Task: estimate the r2SCAN+rVV10 result for trigonal Lu$_{2}$CAt$_{2}$ [#164].
Answer: computed least direct gap 1.28 eV and computed band gap with spin-orbit coupling 0.00 eV

Q: What does r2SCAN give for orthorhombic MgCoNi [#74]?
A: The elastic constant (C44) is 76.3 GPa, the elastic constant (C55) is 64.9 GPa and the elastic constant (C66) is 42.7 GPa.

Q: What does r2SCAN give for hexagonal Ca$_{3}$Rh$_{9}$Sn$_{3}$Si$_{2}$ [#189]?
A: The resistivity times mean free path along worst axis is 58.9 ×10⁻¹⁶ Ω m².

Q: What does r2SCAN give for La2Rh5Ga2Sn [P4/mbm]?
A: The states at the Fermi level per eV per atom of its element (La 5d) is 0.20, the states at the Fermi level per eV per atom of its element (La 4f) is 0.024, the states at the Fermi level per eV per atom of its element (Rh 4d) is 0.28, the states at the Fermi level per eV per atom of its element (Ga 4s) is 0.029, the states at the Fermi level per eV per atom of its element (Ga 4p) is 0.17 and the states at the Fermi level per eV per atom of its element (Sn 5s) is 0.044.